rev-vdW-DF2 predicts that a subsurface N interstitial in Ti5Si3(0001) (Si/Ti termination) (the most weakly bound atom of an adsorbed layer of 10.4 N atoms/nm² (5 per cell), with the others left on the surface, most stable site 2.15 to 4.3 Å deep) (remark: metastable, as a structure with one of the layer's atoms under the surface lies lower) has a height of N above the clean surface's top atoms of -3.88 Å, a distance from N to the nearest Ti of 2.09 Å, a distance from N to the nearest other N of the layer of 5.09 Å and a Bader charge of N of -1.70 e.
rev-vdW-DF2 predicts that N absorbed interstitially just under the Si-terminated TaSi2(10-12) surface (the most weakly bound atom of an adsorbed layer of 9.8 N atoms/nm² (10 per cell), with the others left on the surface, most stable site up to 2.15 Å deep) (remark: the layer reconstructs the surface, and other reconstructions may be lower; metastable, as a structure with a displaced host atom lies lower) has a height of N above the clean surface's top atoms of -0.97 Å, a distance from N to the nearest Si of 1.78 Å, a distance from N to the nearest Ta of 2.07 Å, a distance from N to the nearest other N of the layer of 2.45 Å and a Bader charge of N of -1.97 e.